First-principles data

| Crystal | Space group | Case | experiment | Method | Remark | Result |
|---|---|---|---|---|---|---|
| gadolinium tantalum oxide (GdTa3O9) | P21/m | - | - | r2SCAN | - | bulk elastic modulus 148 GPa |
| B32 lithium aluminide | - | - | - | r2SCAN | - | modulus of elasticity in shear 40 GPa; elastic modulus 94 GPa |
| ScRh6GeP3 | P-6 | - | - | r2SCAN | - | net magnetization 0.00 μB/atom |
| cesium lanthanum copper selenide (CsLa2CuSe4) | Cmcm | - | - | r2SCAN | - | net magnetization 0.00 μB/atom |
| Pd7Zn | Fm-3m | - | - | r2SCAN | the magnetic order is undecided | net magnetization 0.14 μB/atom |
| elpasolite K2NaCrF6 | - | - | - | r²SCAN+U | - | calculated direct band gap 4.15 eV |
| Ag2HgGeTe4 | I-42m | carriers: holes, per-atom: 0.05 | - | r2SCAN | - | r2SCAN superconducting transition temperature at a doping of 0.05 holes per atom 0.0 K; r2SCAN superconducting transition temperature from anisotropic theory with 0.05 holes per atom 0.0 K; e-ph coupling parameter for 0.05 doped holes per atom using the r²SCAN functional 0.262; logarithmic average frequency of the Eliashberg function α²F(ω) from r2SCAN with 0.05 doped holes per atom 5.6 meV |
| titanium molybdenum carbide (Ti3MoC3) | Cmcm | - | - | r2SCAN | - | ΔEf -0.76 eV atom⁻¹ |
| wurtzite boron monophosphide | P63mc | - | - | a photodiode's simulation (drift-diffusion, with HSE06's gap and carriers and r²SCAN+rVV10's spectrum) | - | bandwidth-efficiency product (BEP) 0.00 GHz |
| zirconium nitride (Zr5N2) | C2/m | - | - | r2SCAN | - | ρ 6.63 g/cm³; ΔE vs. competing phases 31 meV per atom; cohesive energy (E_coh) 6.58 eV atom⁻¹; DOS(EF) 0.75 per eV per atom |
| pyrochlore samarium zirconate | - | - | static permittivity 20.5 (ceramic) | r²SCANh | - | static εr 33.4 |
| calcium iron titanium oxide (CaFe3Ti4O12) | Im-3 | - | - | HSE06, on the structure from r²SCAN+U, of the electrons alone, at long wavelengths | - | index of refraction calculated with HSE06 2.404; birefringence at the HSE06 level 0.000 |
| KCu3P3O8F6 | C2/c | - | - | r²SCAN, with a whole hole | - | σ_abs at the first O K-edge XAS peak (FCH) 0.134 Mb; position of the first O K-edge XANES peak (full core hole) 531.04 eV; position of the first maximum in the first derivative of the full-core-hole O K-edge XAS spectrum 530.6 eV; position of the oxygen K-edge absorption maximum in the full core-hole (FCH) approximation 536.5 eV |
| beta-NaFeO2-type zinc germanium dinitride | - | - | - | strained cells' stresses (r²SCAN+rVV10) | - | longitudinal (P-wave) modulus fed into AMSET 327 GPa |
| GaGeSe | R-3m | - | - | r²SCAN+rVV10 | - | ρ 5.09 g/cm³; ΔE vs. competing phases 8 meV per atom; cohesive energy (E_coh) 3.71 eV atom⁻¹ |
| K2Ga4O7 | C2221 | - | - | r²SCAN, on the structure from PBE0 | - | optical relative permittivity at the r²SCAN level 3.00 |
| calcium bismuth oxide (Ca2BiO4) | Pbam | - | - | r²SCAN+rVV10 | - | net magnetization 0.00 μB/atom |
| Ge3Te4 | R-3m | - | - | r²SCAN+rVV10 | - | ΔEf -0.03 eV atom⁻¹ |
| iron mononitride | F-43m | - | - | hybrid HSE06, quasi-harmonic to first order | - | coefficient of linear thermal expansion αL at room temperature, averaged over directions (HSE06 hybrid functional) 2.7 ×10⁻⁶ K⁻¹; HSE06 mean CLTE, 300 K to 1000 K 4.1 ×10⁻⁶ K⁻¹; average Grüneisen parameter at room temperature (HSE06) 0.54; thermal pressure coefficient γV at room temperature calculated with HSE06 1.45 MPa/K |
| rubidium platinum selenide (RbPt2Se3) | R-3m | - | - | r2SCAN | - | modulus of elasticity in shear 15 GPa; elastic modulus 39 GPa |
| calcium indium niobium oxide (Ca10InNb5O24) | P-1 | - | - | G0W0 with spin-orbit coupling | - | calculated band-gap energy 5.29 eV |
| La3Sb2S | Fddd | (102) surface | - | r²SCAN+rVV10 | - | specific surface energy 0.83 J m⁻² |
| scandium titanium nitride (ScTi2N3) | I4/mmm | - | - | r2SCAN | - | volume per atom 10.1 A^3/atom |
| thallium lead zirconium selenide (Tl2PbZrSe4) | C2/c | - | - | G0W0 with spin-orbit coupling | - | calculated band-gap energy 1.08 eV |
| indium vanadium oxide (InV2O6) | C2/m | - | - | r2SCAN | - | ρ 5.05 g/cm³; cohesive energy (E_coh) 5.56 eV atom⁻¹ |
| zinc-blende cadmium(II) sulfide | F-43m | - | CdS (P63mc): thermal conductivity 20 W/(m K) (along c, 300 K); CdS (greenockite, P63mc): thermal conductivity 14 W/(m K) (in the basal plane) | r²SCAN+rVV10 | - | lattice thermal conductivity along the a axis at room temperature from the Boltzmann transport equation with r2SCAN 12.69 W/m-K; BTE-calculated b-direction phonon thermal conductivity κph at room temperature in r2SCAN 12.69 W/m-K; lattice thermal conductivity along the c axis at room temperature (BTE, r2SCAN) 12.69 W/m-K; thermal-conductivity-weighted median phonon mean free path at room temperature from r2SCAN BTE calculations 132.2 nm; Tr(κL)/3 of the isotopically pure material at room temperature (BTE, r2SCAN functional) 13.35 W/m-K; 4ph scattering rate Γ_4ph normalised by the total rate for heat-carrying modes at room temperature (BTE with r2SCAN force constants) 36.0 % |
| Zn4OS3 | P-43m | (100) surface | - | r2SCAN | - | specific surface energy 0.77 J m⁻² |
| mercury beryllium selenide (HgBeSe2) | I-42d | temperature: 600, bands: hse06, carriers: holes, doping: 19 | - | r²SCAN's bands fitted to HSE06's (without spin-orbit coupling) | - | input band gap at the HSE06 level 1.86 eV |
| Ba2TeF2 | I4/mmm | (103) surface | - | r²SCAN+rVV10 | - | ionization energy 3.43 eV |
| RaY2F8 | C2/m | - | - | r2SCAN | - | volume per atom 14.5 A^3/atom |
| Y10Ge3Si3 | P-62m | (0001) surface | - | r2SCAN | - | specific surface energy 1.19 J m⁻² |
| CuAu-I Ga0.5Al0.5As | - | wavelength: 248 | - | HSE06 with independent particles | - | optical absorption coefficient at 248 nm (HSE06 bands) 155.81 per μm; ε∞ (HSE06-IPA) 8.81 |